Calculated properties

| formula | space group | case | theory | remark | result |
|---|---|---|---|---|---|
| substitutional Mo on the Ni sublattice at the Σ5 (310)/[001] STGB in fluorite NiSi2 | - | substituting for Ni 2.3 Å from the boundary plane, one solute atom per 0.92 nm² | DFT-r2SCAN | not checked against measurements | segregation energy from a substitutional site in bulk NiSi2 (negative if bound) 0.42 eV |
| amorphous indium gallium zinc oxide with an atomic ratio of In:Ga:Zn = 1:3:6 | - | Zn atom (bonded to 4 O at 1.93 to 2.03 Å) (the lower in coupling of 2 such), defect-free, quenched sample 8 | r²SCAN with semicore states | such values missed their lab check; a learned potential made the glass | quadrupole coupling C_Q of ⁶⁷Zn -19.5 MHz |
| amorphous SiO2 film surface carrying 4.1 fluorine atoms per nm² | - | ligand transfer F* + SnCl4 → Cl* + SnFCl3, which hands Cl to a top Si atom (originally bonded to 3 O and 1 F), 1.45 nm² cell | HSE06-D3(BJ)//r²SCAN+rVV10 | not checked against measurements; one patch of a glass that a learned potential made; the surface is metastable, as it has a lower form | adsorption energy before reaction (negative if bound) -0.74 eV; reaction energy (from the separated reactants to the separated products) 0.90 eV; reaction energy (from the separated reactants to the adsorbed products, before desorption) 0.56 eV; desorption energy of the gaseous product 0.34 eV |
| amorphous indium-zinc oxide (5:1 In:Zn) | - | O atom (bonded to 4 In; 2.62 Å from the defect) at interstitial H (charge -1; as H on metal; nearest metals In at 1.9 Å, In at 2.0 Å, In at 2.8 Å, Zn at 3.0 Å and In at 3.2 Å) | HSE06 on r²SCAN geometries | such values missed their lab check; a learned potential made the glass; usually not the lowest form at this charge; includes a lasting rearrangement of the glass | quadrupole coupling C_Q of ¹⁷O 2.79 MHz |
| Cr-doped Σ11 (113)[1-10] symmetric tilt grain boundary in fcc Cu | - | substituting for Cu 1.2 Å from the boundary plane, one solute atom per 0.85 nm² | DFT-r2SCAN | this method missed its lab check | segregation energy from a substitutional site in bulk Cu (negative if bound) 0.00 eV |
| bare (001) surface of monoclinic HfO2 | - | B atom (in BF2; bonded to 2 F, and to 2 O of the surface) of reacted BF3 (split into BF2 (on Hf and O) and F (on Hf)), coverage 0.95 per nm² | r²SCAN on r²SCAN+rVV10 geometries | the surface is metastable, as it has a lower form; other products may be lower | Bader charge of B (ground state) 2.43 e; Bader charge of B (with the core hole, counting its charge) 2.17 e; adsorbate's gain of Bader electrons with the core hole (which overstates the charge transfer) 0.82 |
| gaseous PCl2(NHtBu) | - | name: (tert-butylamino)dichlorophosphine | binary-encounter-Bethe (BEB) theory on G0W0 levels//ωB97X-D3(BJ) | not checked against measurements | electron-impact ionization rate coefficient (Maxwellian electrons, kT = 2 eV) 5.2e-16 m³/s; electron-impact ionization rate coefficient (Maxwellian electrons, kT = 3 eV) 4.5e-15 m³/s; electron-impact ionization rate coefficient (Maxwellian electrons, kT = 5 eV) 3.1e-14 m³/s; electron-impact ionization rate coefficient (Maxwellian electrons, kT = 10 eV) 1.7e-13 m³/s |
| hexagonal 4H-SiC(11-20), initially bare, with Cl adsorbed at 3.7 per nm² | - | removal of one surface atom as SiCl(g), 1.07 nm² cell | r²SCAN+rVV10 | not checked against measurements; an upper bound | removal energy (at the easiest site found, with any ligands taken from the surface) 5.61 eV |
| zircon-type ZrSiO4 | - | Y_Zr-N_O associate, charge 0, spin 1, about Cs symmetry, nucleus: O with 1 Si at 1.58 Å, 1 Zr at 2.16 Å and 1 Y at 2.38 Å, 2.61 Å from the atom with the most spin | DFT-HSE06 | - | net p spin on the atom (in its PAW sphere) 0.038 electrons |
| AlN(0001) with 0.75 F per top-layer Al atom | - | Al atom (bonded to 2 C and Cl, and to F of the surface) of intact adsorbed AlMe2Cl, coverage 1.00 per nm² | HSE06 ΔSCF on r²SCAN+rVV10 geometries | its lab check passed, but had no case like this; the slab has an unscreened polarization field; the slab's own field lowers the top's lines by roughly 0.55 eV against the substrate's; its calibration, in a metal, may not carry over; at best metastable, as a reacted form is lower; a bond of the surface opens | core-level Al 2p3/2 binding energy (from the vacuum level of the adsorbate-free surface, calibrated to one measured line) 81.18 eV |
| interstitial H in a stack of monoclinic HfO2(010) between TiN(001) electrodes with 3.7 more O per nm² | - | 4.5 Å from the electrode's outer plane at interface 1, in the monoclinic HfO2, 9.4×10¹³ per cm² | DFT-HSE06 | one site in one model; only its sign was checked against measurements | shift of the electron barrier (positive if the effective work function rises) 0.02 eV |
| wurtzite gallium nitride | No. 186 | V_N-S_N associate, charge +1, C1 symmetry | DFT-r2SCAN | - | mean distance from S to 4 Ga neighbours (for the defect's S) 2.280 Å; net spin moment 1 μB |